First-principles data

Within GFN1-xTB (tight binding), Mo3WS8 in #187 (uniaxial strain ε = -1.5% along [11-20]) (remark: doubtful: it relaxed to a cell whose proportions differ from the given one's by over 8%) is found to have an electron effective mass m* of 0.96 m_0.

Zr3Si3N8 in #166 (keeping the Ge3Si3N8 lattice) was studied in DFT-PBEsol, where its electron effective mass m* equals 0.42 m_0.

A 2D sheet of SnSSe was studied in DFT-PBEsol, where its electron effective mass m* equals 0.33 m_0.

NbTaYLaO8 in #3 ((001) biaxial strain, ε = +1.5%) was studied in DFT-PBE, where its electron effective mass m* equals 2.49 m_0.

GaAlO3 in Cm was studied in DFT (LDA), where its electron effective mass m* equals 0.30 m_0.

KLiCu2Te2 in P-3m1 was studied in DFT (LDA) (remark: doubtful), where its electron effective mass m* equals 0.12 m_0.

Within PBEsol+D3(BJ), Ga4Se3S in #156 is found to have an electron effective mass m* of 0.13 m_0.

Within r2SCAN+SOC, SnHfSrBaO6 in #47 (uniaxial strain ε = +1.6% along [010]) is found to have an electron effective mass m* of 0.36 m_0.

Within DFT-PBEsol, Sn3GeSi2N8 in #44 is found to have an electron effective mass m* of 0.19 m_0.

Within DFT (LDA), Mg3SbH3 in #221 is found to have an electron effective mass m* of 0.22 m_0.

Within DFT-PBEsol, Ga2Al7P3As6 in #8 (remark: doubtful) is found to have an electron effective mass m* of 0.32 m_0.

Within DFT-PBEsol, AlAuHf in #216 is found to have an electron effective mass m* of 0.31 m_0.

Within DFT-r2SCAN, Sc3GaAlN5 in I4mm (+1.5% biaxial strain in the (001) plane, other dimensions held) is found to have an electron effective mass m* of 0.30 m_0.

Within DFT-r2SCAN, epsilon-iron monosilicide in #198 (remark: doubtful) is found to have an electron effective mass m* of 3.42 m_0.

Within DFT-PBE, HfZrGe2O8 in I-4 is found to have an electron effective mass m* of 0.82 m_0.

Zn2GeSiN4 in #7 (uniaxial strain ε = -0.5% along [001]) was studied in DFT-PBE, where its electron effective mass m* equals 0.25 m_0.